Simulation summary

HISS gives near-interface N_O with added H in a-SiO2/a-InGaZnO4 (model 2) (within non-crystalline InGaZnO4, 3.5 Å from interface no. 2) (remark: one site in one model; a metastable level in HSE06; the passivant doesn't stay bonded at the defect; the same calculation in HSE06 missed its lab check) a transition level above valence band of amorphous InGaZnO4 (+1/0) of 1.45 eV. HSE predicts that a Ga vacancy with added 2 H near the interface of amorphous Al2O3 on amorphous InGaZnO4 (within non-crystalline InGaZnO4, 2.2 Å from interface no. 1) (remark: one site in one model; a metastable level; includes a wider rearrangement of the stack; this method missed its lab check) has a transition level above valence band of amorphous InGaZnO4 (+3/+2) of 1.20 eV. r²SCAN gives V_O with added S near the a-HfO2/a-InGaZnO4 interface (within non-crystalline HfO2, 5.7 Å from interface no. 1) (remark: one site in one model; one charge is only metastable; the passivant doesn't stay bonded at the defect; includes a wider rearrangement of the stack; its depth differs with its charge; the same calculation in HSE06 missed its lab check) a transition level above valence band of amorphous InGaZnO4 (+4/+3) of 3.19 eV.